compound & symmetry & case & functional & remark & result & expt. \\
\hline
Al$_{2}$NP & P3m1 & (11-20) surface, d$_{slab}$ = 7.0 Å & revPBE+D3(BJ) & - & theoretical electronic band gap 1.59 eV & - \\
Pd$_{2}$Pt$_{3}$ & C2/m & (100) surface, d$_{slab}$ = 12.0 Å & vdW-DF-C09 & doubtful: it includes the strain energy of another functional's geometry & surface energy σ 2.25 J m-2 & - \\
C$_{3}$HfNbTa & P-3m1 & Ti replacing Hf (Ti$_\text{Hf}$), 1 in every 6 substituted & PBE & - & lattice parameter a 3.197 Å; cell length c 15.64 Å; mean dopant-site bond length (CN = 6) 2.246 Å; change in cell volume per atom -0.974 % & - \\
L12 AlNi$_{3}$ & - & (111) surface, d$_{slab}$ = 6.1 Å & MEAM (force field) & - & surface energy σ 1.65 J m-2 & - \\
Ba$_{3}$O$_{9}$SnZr$_{2}$ & P-3m1 & - & MACE-MPA-0 (machine-learned potential) & - & aggregate shear-wave velocity V$_{S}$ 3.653 km s⁻¹; Debye temperature from elastic constants 488.3 K & - \\
Na2BrCl & P4/mmm & - & MACE-MPA-0 (machine-learned potential) & - & polycrystalline shear modulus in the Voigt-Reuss-Hill approximation 13.00 GPa; E$_{VRH}$ 32.30 GPa; ΔH$_{mix}$ relative to NaCl (Fm-3m) and NaBr (Fm-3m) 9.292 meV per atom; Poisson's ratio from the Hill-averaged bulk and shear moduli 0.242; longitudinal sound velocity v$_{l}$ (polycrystalline) 3.823 km s⁻¹; aggregate shear-wave velocity V$_{S}$ 2.230 km s⁻¹ & - \\
SnGe & F-43m & (110) surface, 8.8 Å film, hydrogen-capped & r²SCAN+rVV10 & - & theoretical minimum direct band gap 0.874 eV & - \\
RuIr & P-3m1 & (10-10) surface, 9.4 Å film & r2SCAN & - & work function φ 5.16 eV & - \\
Ga2Al2SiO8 & C2/m & (001) surface, 14.9 Å film & PBEsol & - & mean NN distance 1.783 Å; film thickness (nucleus to nucleus) 14.23 Å; closest atom–atom distance 1.740 Å & - \\
NbP & I4$_{1}$md & (110) surface, d$_{slab}$ = 10.6 Å & r2SCAN & - & work function φ 3.83 eV & - \\
GeO$_{4}$Ti & Cmmm & (010) surface, d$_{slab}$ = 9.8 Å & vdW-DF2 & - & theoretical minimum direct band gap 0.608 eV & - \\
BaSrHfTiO6 & I-4 & - & PBEsol & - & ε$_{s}$ 87.6 & - \\
GeSi$_{9}$ & Cm & neutral Si vacancy (V$_\text{Si}$) (site 5 of 9), 30-atom supercell, Si-rich conditions & PBEsol & - & formation energy E$_{f}$ 3.41 eV & - \\
Cl$_{5}$KNa$_{4}$ & C2/m & neutral Cl vacancy (V$_\text{Cl}$) (site 1 of 3), 30-atom supercell, referenced to the pure elements & MACE-MPA-0 (machine-learned potential) & - & formation energy E$_{f}$ 3.92 eV & - \\
HfS$_{2}$Se$_{2}$Sn & - & freestanding sheet & PBEsol & - & work function φ 6.10 eV & - \\
PbF2 & Fm-3m & (111) surface, 13.8 Å film & HSE06 & - & theoretical electronic band gap 5.66 eV & bulk PbF2 (CaF2 type, Fm-3m): band gap 5.0 eV (approximate) \\
LaCu2 & P6/mmm & - & PBE+D3(BJ) & - & DOS within ~0.2 eV of E$_{F}$ 0.617 states/eV per atom; average electron speed at the Fermi level 5.372 10⁵ m/s & - \\
GePt$_{2}$SiTi$_{2}$ & R3m & neutral Si vacancy (V$_\text{Si}$), 24-atom supercell, referenced to the pure elements & MACE-MPA-0+D3(BJ) (machine-learned potential) & - & formation energy E$_{f}$ 3.58 eV & - \\
MgO$_{2}$Sr & Pnma & - & RPBE & doubtful: it includes the strain energy of another functional's geometry & ΔE$_{f}$ -2.46 eV/atom & - \\
Mg$_{2}$OS & I-42d & - & LDA & - & V/N 16.7 Å³ per atom & - \\
BCo & Pnma & (010) surface, d$_{slab}$ = 4.6 Å & PBEsol & doubtful & DOS within ~0.2 eV of E$_{F}$ 0.461 states/eV per atom & - \\
TlSe-type InTe$_{2}$Tl & - & (101) surface, d$_{slab}$ = 10.7 Å & LDA & - & mean NN distance 2.869 Å; film thickness (nucleus to nucleus) 8.792 Å; closest atom–atom distance 2.627 Å & - \\
HfO2 & P42/nmc & (100) surface, 10.7 Å film & PBE & - & CBM depth below vacuum 1.89 eV & HfO2 (phase not stated): electron affinity 2.7 eV \\
CuZnO2 & P-4m2 & Ga substituting for Zn, under +1% of biaxial strain in the (001) plane, 12.5% Ga & LDA & - & DOS within ~0.4 eV of E$_{F}$ 0.563 states/eV per atom & - \\